{"formula": "bismuth-doped 4H-SiC (P6_3mc) containing 1.3×10²¹ cm⁻³ of substitutional Bi_C (2.78% of that sublattice)", "case": "periodic array of neutral dopants, site beside 4 Si (hexagonal), at the undoped r2SCAN lattice, site symmetry 3m, no spin-orbit coupling", "xc": "LAK on r2SCAN geometries", "remark": "not checked against measurements; another form is close in energy, and other methods may prefer it; its carriers are neither clearly free nor bound; the valence band edge is ill-defined", "calculated mean energy of the lowest majority-spin impurity band in the gap (above the valence band edge) [eV]": 0.31, "calculated bottom of the lowest majority-spin impurity band in the gap (above the valence band edge) [eV]": 0.05, "calculated top of the lowest majority-spin impurity band in the gap (above the valence band edge) [eV]": 1.00, "filling of the lowest majority-spin impurity band in the gap [%]": 100, "share on Bi of the lowest majority-spin impurity band in the gap [%]": 29, "share on Bi's neighbors of the lowest majority-spin impurity band in the gap [%]": 15}
{"formula": "beta-Ga2O3 (C2/m) containing 3.2×10²¹ molybdenum atoms per cubic centimeter in place of 8.33% of its gallium atoms", "case": "periodic array of neutral dopants, site beside 6 O, at the undoped r2SCAN lattice, no spin-orbit coupling", "xc": "TASK on r2SCAN geometries", "remark": "not checked against measurements", "calculated mean energy of the lowest majority-spin impurity band in the gap (above the valence band edge) [eV]": 2.54, "calculated bottom of the lowest majority-spin impurity band in the gap (above the valence band edge) [eV]": 2.40, "calculated top of the lowest majority-spin impurity band in the gap (above the valence band edge) [eV]": 2.65, "filling of the lowest majority-spin impurity band in the gap [%]": 100, "share on Mo of the lowest majority-spin impurity band in the gap [%]": 82, "share on Mo's neighbors of the lowest majority-spin impurity band in the gap [%]": 10}
{"formula": "3C polytype of SiC (F-43m) with gallium substituting for 6.25% of the carbon at a dopant density of 3.0×10²¹ cm⁻³", "case": "periodic array of neutral dopants, at the undoped r2SCAN lattice, no spin-orbit coupling", "xc": "TASK on r2SCAN geometries", "remark": "not checked against measurements; its carriers are neither clearly free nor bound; the valence band edge is ill-defined", "calculated mean energy of the lowest majority-spin impurity band in the gap (above the valence band edge) [eV]": 0.72, "calculated bottom of the lowest majority-spin impurity band in the gap (above the valence band edge) [eV]": 0.50, "calculated top of the lowest majority-spin impurity band in the gap (above the valence band edge) [eV]": 1.46, "filling of the lowest majority-spin impurity band in the gap [%]": 98, "share on Ga of the lowest majority-spin impurity band in the gap [%]": 33, "share on Ga's neighbors of the lowest majority-spin impurity band in the gap [%]": 27}
{"formula": "β-Ga2O3 (C2/m) with W on 8.33% of the Ga sites (3.2×10²¹ cm⁻³)", "case": "periodic array of neutral dopants, site beside 6 O, at the undoped r2SCAN lattice, site symmetry m, no spin-orbit coupling", "xc": "HSE06 on r2SCAN geometries", "remark": "not checked against measurements", "calculated mean energy of the lowest majority-spin impurity band in the gap (above the valence band edge) [eV]": 3.35, "calculated bottom of the lowest majority-spin impurity band in the gap (above the valence band edge) [eV]": 3.17, "calculated top of the lowest majority-spin impurity band in the gap (above the valence band edge) [eV]": 3.46, "filling of the lowest majority-spin impurity band in the gap [%]": 100, "share on W of the lowest majority-spin impurity band in the gap [%]": 81, "share on W's neighbors of the lowest majority-spin impurity band in the gap [%]": 10}
{"formula": "hexagonal GaN (P63mc) with Si substituting for 6.25% of the N atoms (2.7×10²¹ cm⁻³)", "case": "periodic array of neutral dopants, at the undoped r2SCAN lattice, no spin-orbit coupling", "xc": "HSE06 on r2SCAN geometries", "remark": "not checked against measurements; the valence band edge is ill-defined", "calculated mean energy of the lowest majority-spin impurity band in the gap (above the valence band edge) [eV]": 0.090, "calculated bottom of the lowest majority-spin impurity band in the gap (above the valence band edge) [eV]": -0.24, "calculated top of the lowest majority-spin impurity band in the gap (above the valence band edge) [eV]": 0.70, "filling of the lowest majority-spin impurity band in the gap [%]": 100, "share on Si of the lowest majority-spin impurity band in the gap [%]": 23, "share on Si's neighbors of the lowest majority-spin impurity band in the gap [%]": 35}
{"formula": "heavily aluminum-doped 3C-SiC (F-43m) with 1.56% carbon-site substitution (7.6×10²⁰ cm⁻³)", "case": "periodic array of neutral dopants, at the undoped r2SCAN lattice, no spin-orbit coupling", "xc": "r²SCAN", "remark": "not checked against measurements", "calculated mean energy of the lowest majority-spin impurity band in the gap (above the valence band edge) [eV]": 0.83, "calculated bottom of the lowest majority-spin impurity band in the gap (above the valence band edge) [eV]": 0.67, "calculated top of the lowest majority-spin impurity band in the gap (above the valence band edge) [eV]": 1.28, "filling of the lowest majority-spin impurity band in the gap [%]": 100, "share on Al of the lowest majority-spin impurity band in the gap [%]": 20, "share on Al's neighbors of the lowest majority-spin impurity band in the gap [%]": 31}
{"formula": "β-Ga2O3 (C2/m) with W on 4.17% of the Ga sites (1.6×10²¹ cm⁻³)", "case": "periodic array of neutral dopants, site beside 6 O, at the undoped r2SCAN lattice, site symmetry m, no spin-orbit coupling", "xc": "TASK on r2SCAN geometries", "remark": "not checked against measurements", "calculated mean energy of the lowest majority-spin impurity band in the gap (above the valence band edge) [eV]": 3.44, "calculated bottom of the lowest majority-spin impurity band in the gap (above the valence band edge) [eV]": 3.38, "calculated top of the lowest majority-spin impurity band in the gap (above the valence band edge) [eV]": 3.47, "filling of the lowest majority-spin impurity band in the gap [%]": 100, "share on W of the lowest majority-spin impurity band in the gap [%]": 81, "share on W's neighbors of the lowest majority-spin impurity band in the gap [%]": 9}
{"formula": "Mo-doped β-Ga2O3 (C2/m, 2.5% of Ga sites substituted, 9.5×10²⁰ cm⁻³)", "case": "periodic array of neutral dopants, site beside 6 O, at the undoped r2SCAN lattice, no spin-orbit coupling", "xc": "TASK on r2SCAN geometries", "remark": "not checked against measurements", "calculated mean energy of the lowest majority-spin impurity band in the gap (above the valence band edge) [eV]": 2.48, "calculated bottom of the lowest majority-spin impurity band in the gap (above the valence band edge) [eV]": 2.47, "calculated top of the lowest majority-spin impurity band in the gap (above the valence band edge) [eV]": 2.49, "filling of the lowest majority-spin impurity band in the gap [%]": 100, "share on Mo of the lowest majority-spin impurity band in the gap [%]": 82, "share on Mo's neighbors of the lowest majority-spin impurity band in the gap [%]": 10}
{"formula": "3C polytype of SiC (F-43m) with aluminum substituting for 3.7% of the carbon at a dopant density of 1.8×10²¹ cm⁻³", "case": "periodic array of neutral dopants, at the undoped r2SCAN lattice, no spin-orbit coupling", "xc": "r²SCAN", "remark": "not checked against measurements; the valence band edge is ill-defined", "calculated mean energy of the lowest majority-spin impurity band in the gap (above the valence band edge) [eV]": 0.53, "calculated bottom of the lowest majority-spin impurity band in the gap (above the valence band edge) [eV]": 0.07, "calculated top of the lowest majority-spin impurity band in the gap (above the valence band edge) [eV]": 1.54, "filling of the lowest majority-spin impurity band in the gap [%]": 100, "share on Al of the lowest majority-spin impurity band in the gap [%]": 21, "share on Al's neighbors of the lowest majority-spin impurity band in the gap [%]": 35}
{"formula": "β-Ga2O3 (C2/m) with Mo on 4.17% of the Ga sites (1.6×10²¹ cm⁻³)", "case": "periodic array of neutral dopants, site beside 6 O, at the undoped r2SCAN lattice, no spin-orbit coupling", "xc": "r²SCAN", "remark": "not checked against measurements", "calculated mean energy of the lowest majority-spin impurity band in the gap (above the valence band edge) [eV]": 2.33, "calculated bottom of the lowest majority-spin impurity band in the gap (above the valence band edge) [eV]": 2.29, "calculated top of the lowest majority-spin impurity band in the gap (above the valence band edge) [eV]": 2.36, "filling of the lowest majority-spin impurity band in the gap [%]": 100, "share on Mo of the lowest majority-spin impurity band in the gap [%]": 82, "share on Mo's neighbors of the lowest majority-spin impurity band in the gap [%]": 9}
{"formula": "hexagonal GaN (P63mc) with Si substituting for 2.78% of the N atoms (1.2×10²¹ cm⁻³)", "case": "periodic array of neutral dopants, at the undoped r2SCAN lattice, no spin-orbit coupling", "xc": "HSE06 on r2SCAN geometries", "remark": "not checked against measurements; the valence band edge is ill-defined", "calculated mean energy of the lowest majority-spin impurity band in the gap (above the valence band edge) [eV]": 0.36, "calculated bottom of the lowest majority-spin impurity band in the gap (above the valence band edge) [eV]": 0.27, "calculated top of the lowest majority-spin impurity band in the gap (above the valence band edge) [eV]": 0.71, "filling of the lowest majority-spin impurity band in the gap [%]": 100, "share on Si of the lowest majority-spin impurity band in the gap [%]": 24, "share on Si's neighbors of the lowest majority-spin impurity band in the gap [%]": 30}
{"formula": "indium-doped 4H-SiC (P6_3mc) containing 3.0×10²¹ cm⁻³ of substitutional In_C (6.25% of that sublattice)", "case": "periodic array of neutral dopants, site beside 4 Si (hexagonal), at the undoped r2SCAN lattice, site symmetry 3m, no spin-orbit coupling", "xc": "TASK on r2SCAN geometries", "remark": "not checked against measurements; another form is close in energy, and other methods may prefer it", "calculated mean energy of the lowest majority-spin impurity band in the gap (above the valence band edge) [eV]": 0.38, "calculated bottom of the lowest majority-spin impurity band in the gap (above the valence band edge) [eV]": -0.07, "calculated top of the lowest majority-spin impurity band in the gap (above the valence band edge) [eV]": 0.74, "filling of the lowest majority-spin impurity band in the gap [%]": 100, "share on In of the lowest majority-spin impurity band in the gap [%]": 18, "share on In's neighbors of the lowest majority-spin impurity band in the gap [%]": 28}